greenockite (CdS) / HSE06+D3 (remark: the highest of several in any direction) / ωLO(q → 0): 310 cm-1 [observed: zone-centre LO phonon = 305 cm⁻¹ (bulk value, Raman)]